First-principles data

According to r2SCAN-L, Mo<sub>7</sub>W<sub>5</sub> [#10] has a calculated band gap of 0.00 eV.
According to PET-OMAD-S (machine-learned potential), SnCd<sub>2</sub>SiAs<sub>4</sub> [#39] has a shear modulus (Hill average) of 24.31 GPa, a Young's modulus (Hill average) of 63.81 GPa, a highest zone-centre vibration of the computed cell of 386.9 cm⁻¹, an energy relative to the I-4 order of 20.17 meV/atom, a Poisson's ratio (Hill average) of 0.312 and a longitudinal speed of sound in a polycrystal of 4.070 km/s.